DFT results

hybrid DFT (HSE06) gives N on O's site near the interface of amorphous HfO2 on amorphous InGa3Zn2O8 (1.5 Å into the amorphous InGa3Zn2O8 from interface 1, at a site bonded to 2 Ga + 1 Hf) (remark: one site in one model; a metastable level; the glass itself may hold the carrier; includes a wider rearrangement of the stack; not converged with the cell's size; an unsure charge correction; this method missed its lab check) a transition level above valence band of amorphous InGa3Zn2O8 (+2/+1) of 2.47 eV, a transition level below conduction band of amorphous InGa3Zn2O8 (+2/+1) of 0.39 eV, a transition level above valence band of amorphous HfO2 (+2/+1) of 1.95 eV and a transition level below conduction band of amorphous HfO2 (+2/+1) of 3.60 eV.
hybrid DFT (HSE06) predicts that Al-site Zn near the a-Al2O3/a-InGa3Zn2O8 interface (0.2 Å from interface 1 in a-InGa3Zn2O8, coordinated by 5 O) (remark: one site in one model; a metastable level; the glass itself may hold the carrier; this method missed its lab check) has a transition level above valence band of amorphous InGa3Zn2O8 (0/-1) of 0.80 eV, a transition level below conduction band of amorphous InGa3Zn2O8 (0/-1) of 2.06 eV, a transition level above valence band of amorphous Al2O3 (0/-1) of 0.54 eV and a transition level below conduction band of amorphous Al2O3 (0/-1) of 4.90 eV.